Computed values

crystal  system  method  remark  oxygen-17 quadrupolar coupling C_Q [MHz]
amorphous form of InGaZnO₄  O atom (bonded to 1 In, 1 Ga and 2 Zn; 3.63 Å from the defect) at interstitial H (charge +1; as a hydroxyl; nearest metals Ga at 2.3 Å, Zn at 2.5 Å, Zn at 2.5 Å, In at 2.6 Å and Zn at 2.7 Å)  HSE06 on r2SCAN geometries  such values missed their lab check; a learned potential made the glass  -2.94